DFT results

r²SCAN run on YZr4Zn5 (P4/mmm) finished: energy of formation = -0.32 eV/atom
r²SCAN run on Hf4CO (P2_1/c) finished: plasma frequency = 2.92 eV, rms Fermi velocity = 4.16 ×10⁵ m/s, resistivity times mean free path = 25.3 ×10⁻¹⁶ Ω m², lowest plasma frequency = 2.39 eV, highest plasma frequency = 3.67 eV, resistivity times mean free path along best axis = 16.2 ×10⁻¹⁶ Ω m²
r2SCAN+rVV10 run on LaYS3 (Pnma) finished: energy of formation = -2.48 eV/atom
r2SCAN+SOC run on Cs3Cu2Br5 (Pnma) finished: valence spin splitting = 0.00 meV, valence spin splitting coefficient α = 0.00 eV Å, conduction spin splitting = 0.00 meV, conduction spin splitting coefficient α = 0.00 eV Å
r²SCAN run on Ag2AuBi (Cmcm) finished: states at the Fermi level per eV per atom of its element (Ag 4d) = 0.038, states at the Fermi level per eV per atom of its element (Au 5d) = 0.062, states at the Fermi level per eV per atom of its element (Bi 6s) = 0.027, states at the Fermi level per eV per atom of its element (Bi 6p) = 0.50
r²SCAN run on MgPdAgIn (F-43m) finished: energy of formation = -0.43 eV/atom
r2SCAN+rVV10 run on Cs2ZrSb2 (Ibam) finished: electrons per atom (filled shells, Cs 5p) = 6.0, band centre from the valence band top (filled shells, Cs 5p) = -9.59 eV, electrons per atom (filled shells, Zr 4d) = 2.8, band centre from the valence band top (filled shells, Zr 4d) = -1.73 eV, electrons per atom (filled shells, Sb 5s) = 1.7, band centre from the valence band top (filled shells, Sb 5s) = -8.40 eV
r2SCAN+rVV10 run on C12H12CdI2N2 (C2/c) finished: field gradient Vzz (N) = -5.88 ×10²¹ V/m², field gradient's asymmetry (N) = 0.36, quadrupole coupling size (N) = 2.91 MHz, highest NQR line (N) = 2.44 MHz, field gradient Vzz (Cd) = -8.01 ×10²¹ V/m², field gradient's asymmetry (Cd) = 0.11
r²SCAN run on KSbBrF3 (P-1) finished: field gradient Vzz (K) = -0.98 ×10²¹ V/m², field gradient's asymmetry (K) = 0.14, quadrupole coupling size (K) = 1.43 MHz, highest NQR line (K) = 0.718 MHz, field gradient Vzz (Sb) = -29.9 ×10²¹ V/m², field gradient's asymmetry (Sb) = 0.33
r²SCAN run on La6PdCu (I4/mmm) finished: energy of formation = -0.23 eV/atom
r2SCAN+SOC run on TlSrSeCl (R3m) finished: valence spin splitting = 34 meV, valence spin splitting coefficient α = 0.31 eV Å, conduction spin splitting = 0.00 meV, conduction spin splitting coefficient α = 0.13 eV Å
r²SCAN run on K4V2O5Se2 (C2/m) finished: field gradient Vzz (V) = -4.02 ×10²¹ V/m², field gradient's asymmetry (V) = 0.89, quadrupole coupling size (V) = 5.06 MHz, highest NQR line (V) = 0.991 MHz, field gradient Vzz (Se) = -11.6 ×10²¹ V/m², field gradient's asymmetry (Se) = 0.90
r²SCAN run on pyrochlore Eu2Sn2O7, 119Sn Mössbauer spectrum finished: isomer shift against CaSnO3 or SnO2 (Sn) = 0.12 mm/s, quadrupole splitting (Sn) = -0.68 mm/s, field gradient Vzz (Sn) = 8.22 ×10²¹ V/m², field gradient's asymmetry (Sn) = 0.00
r2SCAN+rVV10 run on Sr3AlSb3 (Pnma) finished: electrons per atom (filled shells, Al 3p) = 2.1, electrons per atom (filled shells, Sb 5s) = 1.7, band centre from the valence band top (filled shells, Sb 5s) = -8.77 eV, electrons per atom (filled shells, Sb 5p) = 4.5, band centre from the valence band top (filled shells, Sb 5p) = -1.72 eV
r2SCAN+rVV10 run on Cs2NaVSe4 (P2_1/m) finished: energy of formation = -1.26 eV/atom
r²SCAN run on FrK2Yb(PO4)2 (P-3m1) finished: sizes of spin moments (with spin-orbit coupling, Yb) = 0.85 μB, net spin moment (with spin-orbit coupling) = 0.92 μB per formula unit
r²SCAN run on CsB3H8 (Cmcm) finished: electrons per atom (filled shells, Cs 5p) = 6.0, band centre from the valence band top (filled shells, Cs 5p) = -5.97 eV, electrons per atom (filled shells, B 2p) = 2.6, band centre from the valence band top (filled shells, B 2p) = -1.91 eV, electrons per atom (filled shells, H 1s) = 0.9, band centre from the valence band top (filled shells, H 1s) = -2.55 eV
r²SCAN run on ScIr2Al (P4/mmm) finished: interband ε2 (3 eV) = 13, interband ε2 (5 eV) = 13
r²SCAN run on TmScGe2O7 (C2) finished: energy of formation = -2.83 eV/atom
r2SCAN+rVV10 run on KAgPuTe3 (Cmcm) finished: energy above hull = 13 meV/atom, cohesive energy = 3.55 eV/atom, density = 6.60 g/cm³, formation energy with spin-orbit coupling = -0.997 eV/atom
HSE06 run on MgB2C2 (Cmce) finished: calculated least direct gap = 2.00 eV, calculated band gap with spin-orbit coupling = 1.89 eV
r²SCAN run on PdPt15Zn4 (P4/mmm) finished: unscreened plasma energy of free electrons = 5.04 eV, least unscreened plasma energy over polarisations = 4.62 eV, plasmonic quality −ε1/ε2 at 633 nm = 0.64, sunlight absorbed by an opaque piece = 28 %, daylight through a 10 nm film = 20 %, width of hyperbolic range = 0.00 eV
r²SCAN run on Pt2Cu3Zn3 (Pmmm) finished: permittivity at 633 nm (ε1) = -11, permittivity at 633 nm (ε2) = 12
r²SCAN run on Sc5Ti3N8 (R-3m) finished: interband ε2 (0.5 eV) = 11, interband ε2 (0.75 eV) = 3.1, interband ε2 (1 eV) = 1.8, interband ε2 (1.25 eV) = 1.3, interband ε2 (1.5 eV) = 1.2, interband ε2 (2 eV) = 1.2
r²SCAN run on Pd8AgSi2 (Immm) finished: electrons per atom (filled shells, Pd 4d) = 9.3, band centre from the Fermi level (filled shells, Pd 4d) = -2.88 eV, electrons per atom (filled shells, Ag 4d) = 9.8, band centre from the Fermi level (filled shells, Ag 4d) = -4.43 eV, electrons per atom (filled shells, Si 3p) = 2.6, band centre from the Fermi level (filled shells, Si 3p) = -4.49 eV
r2SCAN+rVV10 run on CeI2Br6 (C2/c) finished: energy above hull = 60 meV/atom, cohesive energy = 2.74 eV/atom, density = 4.19 g/cm³, formation energy with spin-orbit coupling = -0.951 eV/atom
r2SCAN+rVV10 run on Ba6Bi2ON (Fm-3m) finished: electrons per atom (filled shells, O 2p) = 5.3, band centre from the Fermi level (filled shells, O 2p) = -4.14 eV, electrons per atom (filled shells, N 2p) = 4.8, band centre from the Fermi level (filled shells, N 2p) = -2.14 eV
r²SCAN run on Ag5AuZn6 (Immm) finished: interband ε2 (0.5 eV) = 39, interband ε2 (0.75 eV) = 10, interband ε2 (1 eV) = 4.3, interband ε2 (1.25 eV) = 2.3, interband ε2 (1.5 eV) = 1.4, interband ε2 (2 eV) = 5.0
r2SCAN+U run on ZrTiMoO6 (Pc) finished: mean spins with what they induce (Mo) = 2 μB
r2SCAN+U run on CrTi2F9 (C2) finished: Curie temperature = 53 K, mean field temperature = 88 K, Curie Weiss temperature = -55 K, magnon bandwidth = 57 meV, spin wave stiffness = 250 meV Å², exchange stiffness = 0.56 pJ/m
r²SCAN run on Ba5CaMg4 (P4/mmm) finished: wavelength (dip in reflectance) = 670 nm, reflectance (dip in reflectance) = 46 %
r2SCAN+rVV10 run on C30H25BBr3N6Tl (R3) finished: energy of formation = -0.01 eV/atom